Computed values

Ba3In4O9 (R32); r²SCAN; electron density of states mass: 0.28 m_e; effective density of conduction states at 300 K: 3.7e+18 per cm³; distance to the next conduction band: 2.56 eV; hole mass: 2.5 m_e; hole density of states mass: 11 m_e; effective density of valence states at 300 K: 9.4e+20 per cm³
olivine AsCoLiO4; r2SCAN+U; electron density of states mass: 0.48 m_e; effective density of conduction states at 300 K: 8.4e+18 per cm³; distance to the next conduction band of its spin: 0.32 eV; hole mass: 3.6 m_e; hole density of states mass: 4.2 m_e; effective density of valence states at 300 K: 2.1e+20 per cm³
C6H10Cl6O2 (P2_1/c); r2SCAN+rVV10; electron density of states mass: 6.7 m_e; effective density of conduction states at 300 K: 4.4e+20 per cm³; distance to the next conduction band: 0.00 eV; hole mass: 22 m_e; hole density of states mass: 15 m_e; effective density of valence states at 300 K: 1.5e+21 per cm³
Be2Cl8RbU (R-3); r2SCAN+U; electron density of states mass: 19 m_e; effective density of conduction states at 300 K: 2.1e+21 per cm³; distance to the next conduction band of its spin: 0.01 eV; distance to the conduction bottom of the other spin: 0.72 eV; hole density of states mass: 29 m_e; effective density of valence states at 300 K: 3.9e+21 per cm³
BrIZn (Ima2); r2SCAN+rVV10; electron density of states mass: 0.60 m_e; effective density of conduction states at 300 K: 1.2e+19 per cm³; distance to the next conduction band: 0.97 eV; hole mass: 1.4 m_e; hole density of states mass: 1.9 m_e; effective density of valence states at 300 K: 6.5e+19 per cm³
BaMn2O9P2 (C2); r2SCAN+U; electron density of states mass: 18 m_e; effective density of conduction states at 300 K: 1.8e+21 per cm³; distance to the next conduction band of its spin: 0.44 eV; distance to the conduction bottom of the other spin: 1.66 eV; hole mass: 8.7 m_e; hole density of states mass: 6.6 m_e
As2In2O7Sr (R32); r²SCAN; electron density of states mass: 1.1 m_e; effective density of conduction states at 300 K: 2.9e+19 per cm³; distance to the next conduction band: 0.95 eV; hole mass: 4.1 m_e; hole density of states mass: 10 m_e; effective density of valence states at 300 K: 8e+20 per cm³
K2LiPaO4 (P2/m); r²SCAN; electron density of states mass: 5.3 m_e; effective density of conduction states at 300 K: 3.1e+20 per cm³; distance to the next conduction band: 0.36 eV; hole mass: 3.9 m_e; hole density of states mass: 6.5 m_e; effective density of valence states at 300 K: 4.1e+20 per cm³
AgBiCl5K (C2/c); r2SCAN+rVV10; electron density of states mass: 4.6 m_e; effective density of conduction states at 300 K: 2.4e+20 per cm³; distance to the next conduction band: 0.29 eV; hole mass: 3.9 m_e; hole density of states mass: 6.2 m_e; effective density of valence states at 300 K: 3.9e+20 per cm³
Ca2Sn2S5 (Cmc21); r2SCAN+rVV10; electron density of states mass: 1.0 m_e; effective density of conduction states at 300 K: 2.5e+19 per cm³; distance to the next conduction band: 0.18 eV; hole mass: 2.2 m_e; hole density of states mass: 4.8 m_e; effective density of valence states at 300 K: 2.6e+20 per cm³
C19H12ClN3O (P-1); r2SCAN+rVV10; electron density of states mass: 5.7 m_e; effective density of conduction states at 300 K: 3.4e+20 per cm³; distance to the next conduction band: 0.02 eV; hole mass: 2.6 m_e; hole density of states mass: 2.8 m_e; effective density of valence states at 300 K: 1.2e+20 per cm³
CeCs4Pm3S8 (R-3m); r2SCAN+rVV10; electron density of states mass: 0.88 m_e; effective density of conduction states at 300 K: 2.1e+19 per cm³; distance to the next conduction band of its spin: 0.00 eV; distance to the conduction bottom of the other spin: 0.02 eV; hole density of states mass: 15 m_e; effective density of valence states at 300 K: 1.4e+21 per cm³
C5H3BrO2 (Pna21); r2SCAN+rVV10; electron density of states mass: 3.3 m_e; effective density of conduction states at 300 K: 1.5e+20 per cm³; distance to the next conduction band: 0.00 eV; hole mass: 7.6 m_e; hole density of states mass: 8.8 m_e; effective density of valence states at 300 K: 6.5e+20 per cm³
C7H6O3S (P2_1/c); r2SCAN+rVV10; electron density of states mass: 8.8 m_e; effective density of conduction states at 300 K: 6.6e+20 per cm³; distance to the next conduction band: 0.00 eV; hole mass: 5.9 m_e; hole density of states mass: 8.0 m_e; effective density of valence states at 300 K: 5.6e+20 per cm³
Ba3NaO9Pu2 (Cm); r²SCAN; electron density of states mass: 16 m_e; effective density of conduction states at 300 K: 1.6e+21 per cm³; distance to the next conduction band of its spin: 0.02 eV; hole mass: 25 m_e; hole density of states mass: 11 m_e; effective density of valence states at 300 K: 8.8e+20 per cm³
C18H18ClNOS (P-1); r2SCAN+rVV10; electron density of states mass: 6.1 m_e; effective density of conduction states at 300 K: 3.8e+20 per cm³; distance to the next conduction band: 0.12 eV; hole mass: 18 m_e; hole density of states mass: 10 m_e; effective density of valence states at 300 K: 8.5e+20 per cm³